Computed values

Compound & Space group & Theory & Formation energy per atom [eV atom⁻¹] \\
\hline
YCeH2Br4 & P-6m2 & r²SCAN+rVV10 & -1.7 \\
Be$_2$F$_8$K$_2$Yb & No. 166 & r2SCAN & -3.5 \\
OTeU & No. 129 & r2SCAN & -2.4 \\
BiBrCdSe$_2$ & No. 62 & r²SCAN+rVV10 & -0.7 \\
CaF$_6$Ti & No. 148 & r2SCAN & -3.9 \\
Li$_2$PaSe$_6$Sn$_3$ & No. 12 & r²SCAN+rVV10 & -1.0 \\
ordered Cs$_{0.5}$Na$_{0.5}$NH$_2$ & No. 154 & r2SCAN & -0.4 \\
IrMoNiV & No. 47 & r2SCAN & -0.3 \\